DFT results

compound, space group, case, theory, result
Na₂Mn₃Cl₈, "R-3m, no. 166", -, r2SCAN+U+rVV10, energy of formation -1.77 eV/atom
NaPrMn₂O₆, "Cmmm, no. 65", -, DFT-r2SCAN, spin polarisation of a current along its best direction 0.0 %; largest altermagnetic splitting 0.00 eV; mean altermagnetic splitting 0.000 eV; lead of the best altermagnetic order over the best other -21.9 meV per magnetic atom
CsCaIBr2, P4/mmm, -, DFT-PBE, volume 41.6 Å³/atom
ZrTaN3, Pnma, start: r²SCAN, G0W0 from r2SCAN, least direct gap by G0W0 from r2SCAN 1.93 eV; excess of the least direct gap over the band gap by G0W0 from r2SCAN 0.00 eV